Calculations on MgCu2SiS2Te2 (No. 42) with DFT-PBEsol yield an effective mass of electrons of 0.23 m₀.
With DFT-PBEsol, we obtain for In3SbTe2(10-10) surface (No. 164) (film thickness 11.2 Å) (remark: doubtful) a DOS within ~0.2 eV of E_F of 0.393 states/eV per atom.
Calculations on a neutral vacancy on the Hf sublattice (V_Hf) (next to 5 Hf, 5 Pd and 5 Si) in HfPdSi (No. 11) (36-site supercell) with DFT (r2SCAN) yield an average nearest-neighbor outward relaxation at the defect site of -0.026 Å and a maximum host-atom displacement of 0.089 Å.
Calculations on Ag2In(010) surface (No. 62) (film thickness 6.3 Å) with MS1 (remark: doubtful: it includes the strain energy of another functional's geometry) yield a surface energy γ of 0.8 J/m2.